monoclinic Cu2Ge3O8 (C2/m, no. 12) was studied in DFT (LDA) (remark: not the ground state), where its net spin moment equals 0.2 μB per atom.
Within HISS, Rh4CoAl5 (P4/mmm) is found to have a net spin moment of 0.1 μB per atom.
monoclinic FeMnNiPd (C2/m, no. 12) was studied in DFT-r2SCAN, where its net spin moment equals 1.8 μB per atom.
The (001) surface of YCo2In (Pmma) (14.1 Å film) was studied in DFT-PBEsol, where its net spin moment equals 0.5 μB per atom.
Within rev-vdW-DF2, a two-dimensional (2D) nanosheet of 2H-vanadium disulfide (N = 2 layers) is found to have a net spin moment of 0.3 μB per atom.